First-principles data

AM05 gives the (010) facet of orthorhombic PdNiSi<sub>2</sub> [Pmn2<sub>1</sub>] (10.7 Å film) (remark: doubtful) a density of states within about 0.2 eV of the Fermi level of 0.333 states/eV per atom.
PBE+D3(BJ) gives a two-dimensional crystal of rhombohedral TiZrNTe<sub>2</sub> [R3m] (3 layers) a density of states within about 0.2 eV of the Fermi level of 0.409 states/eV per atom.
DFT (PBE) gives rhombohedral ZrNb<sub>3</sub>C<sub>4</sub> [R-3m] a density of states within about 0.2 eV of the Fermi level of 0.332 states/eV per atom.
DFT (r2SCAN) gives orthorhombic Ru<sub>2</sub>CoNi [Pmmm] a density of states within about 0.2 eV of the Fermi level of 1.066 states/eV per atom, a mean Fermi velocity of 3.877 10⁵ m/s, a spin polarisation near the Fermi level of -10.72 % and a largest spin moment on one atom of 1.537 μB.
PBE+D3(BJ) gives a two-dimensional crystal of monoclinic YScCl<sub>2</sub> [P2/m] (1 layer) a density of states within about 0.2 eV of the Fermi level of 1.073 states/eV per atom.
revPBE predicts that the (100) facet of monoclinic NiCu [C2/m] (16.2 Å film) has a density of states within about 0.2 eV of the Fermi level of 1.091 states/eV per atom, a spin polarisation near the Fermi level of -50.43 % and a largest spin moment on one atom of 0.366 μB.
DFT (PBE) predicts that a (001) slab of PtNi<sub>2</sub> (about 12 Å thick ({110} on the underlying cubic axes)) has a density of states within about 0.2 eV of the Fermi level of 1.633 states/eV per atom, a spin polarisation near the Fermi level of -67.04 % and a largest spin moment on one atom of 0.811 μB.
rev-vdW-DF2 predicts that a (11-20) slab of molybdenum diboride (about 11 Å thick, with W for the outermost Mo) has a density of states within about 0.2 eV of the Fermi level of 0.480 states/eV per atom.
DFT (PBE) gives the (010) facet of orthorhombic SrGa<sub>2</sub>In<sub>2</sub> [Imm2] (7.3 Å film) a density of states within about 0.2 eV of the Fermi level of 0.578 states/eV per atom.
DFT (PBE) gives the (001) facet of rock-salt tantalum(IV) carbide (6.7 Å film) a density of states within about 0.2 eV of the Fermi level of 0.330 states/eV per atom.
DFT (r2SCAN) predicts that the (100) facet of monoclinic ZrTiGe<sub>2</sub>Si<sub>2</sub> [C2] (10.9 Å film) has a density of states within about 0.2 eV of the Fermi level of 0.446 states/eV per atom.
DFT (PBEsol) gives the (11-20) facet of rhombohedral TaNbC<sub>2</sub> [R-3m] (6.3 Å film) (remark: doubtful) a density of states within about 0.2 eV of the Fermi level of 0.428 states/eV per atom.
AM05 predicts that gamma-TiAl [P4/mmm] has a density of states within about 0.2 eV of the Fermi level of 0.925 states/eV per atom and a mean Fermi velocity of 3.661 10⁵ m/s.
DFT (PBEsol) predicts that the (010) facet of orthorhombic ZrTiC<sub>2</sub> [Pmmn] (4.5 Å film) (remark: doubtful) has a density of states within about 0.2 eV of the Fermi level of 0.151 states/eV per atom.
rev-vdW-DF2 predicts that the (100) facet of tetragonal K<sub>3</sub>PtO<sub>2</sub> [P4<sub>2</sub>/mnm] (12.5 Å film) has a density of states within about 0.2 eV of the Fermi level of 1.462 states/eV per atom.
DFT (PBEsol) predicts that the (110) facet of tetragonal ZrTiN<sub>2</sub> [P4/mmm] (4.4 Å film) has a density of states within about 0.2 eV of the Fermi level of 0.528 states/eV per atom.
DFT (PBEsol) predicts that the (001) facet of alpha-elemental gallium (6.7 Å film) (remark: doubtful) has a density of states within about 0.2 eV of the Fermi level of 0.354 states/eV per atom.
rev-vdW-DF2 gives the (010) facet of orthorhombic ZrTiNbN<sub>3</sub> [Imm2] (8.8 Å film) a density of states within about 0.2 eV of the Fermi level of 0.491 states/eV per atom.
DFT (PBEsol) gives rhombohedral RuNi [R-3m] a density of states within about 0.2 eV of the Fermi level of 1.429 states/eV per atom.
DFT (PBEsol) gives the (110) surface of B2 CoAl [Pm-3m] (9.9 Å film) a density of states within about 0.2 eV of the Fermi level of 0.565 states/eV per atom.
PBE+rVV10L gives a (10-10) slab of InSc<sub>2</sub>N<sub>3</sub> (about 11 Å thick ({211} on the underlying cubic axes), with Sb for the outermost N) a density of states within about 0.2 eV of the Fermi level of 0.296 states/eV per atom.
DFT (PBE) gives tetragonal WPt<sub>3</sub> [I4/mmm] a density of states within about 0.2 eV of the Fermi level of 0.716 states/eV per atom and a mean Fermi velocity of 4.115 10⁵ m/s.
DFT (PBEsol) predicts that orthorhombic VNbS<sub>4</sub> [Cmmm] has a density of states within about 0.2 eV of the Fermi level of 0.646 states/eV per atom.
DFT (PBEsol) predicts that Ag [R-3m] has a density of states within about 0.2 eV of the Fermi level of 0.274 states/eV per atom and a mean Fermi velocity of 13.20 10⁵ m/s.